TaNb$_{2}$Ru$_{6}$Pt$_{3}$ (No. 12)
functional: MACE-MPA-0 (machine-learned potential)
mean atomic volume: 15.2 Å^3/atom

HfVS2Se2 (P2/m)
functional: HSE06+D3(BJ)
computed band gap E$_{g}$: 0.00 eV